- HfNbMnFe [F-43m, cubic]: r2SCAN lowest optical phonon at the zone centre (negative if imaginary) 199.5 cm⁻¹